With PBE0-D3(BJ)/SMD//B3LYP-D4 with 12 explicit outer waters, we obtain for [VOF(OH)(H₂O)₃]⁺ + H⁺ + e⁻ = [VOF(H₂O)₄]⁺ (aqueous) (remark: the method's mean absolute error on like measurements is 0.19 V) a standard reduction potential vs. SHE of 1.29 V. Calculations on interstitial H in amorphous In-Zn oxide (In:Zn = 1:5) (Fermi level at the conduction band minimum, against ½H2) with HSE06 (remark: a learned potential made the glass; not checked against measurements) yield a standard deviation over samples of the formation energy at the most stable site, charge +1 of 0.11 eV and a between-sample standard deviation of the formation energy at the energetically most favorable site for charge -1, with the -1 state restricted to the hydride of 0.31 eV.